DFT (r2SCAN) predicts that BaAg2SnGe [P4/nmm] has a N(E_F) of 0.44 per eV per atom.
DFT (r2SCAN) gives Ti4RhPd [Cmmm] a N(E_F) of 0.65 per eV per atom.
r2SCAN+rVV10 predicts that SrLaTe2 [R-3m] has a N(E_F) of 0.49 per eV per atom.
DFT (r2SCAN) gives ZrRuRhGa [F-43m] a N(E_F) of 0.068 per eV per atom.
r2SCAN+rVV10 gives Y8Bi3Te4Se [R-3m] a N(E_F) of 0.36 per eV per atom.
DFT (r2SCAN) gives Ti4FeIr3 [I4/mmm] a N(E_F) of 0.49 per eV per atom.
DFT (r2SCAN) predicts that NbNi12Sb3 [P4/mmm] has a N(E_F) of 0.63 per eV per atom.
r2SCAN+rVV10 predicts that BaCuAgSb2 [I-4m2] has a N(E_F) of 0.31 per eV per atom.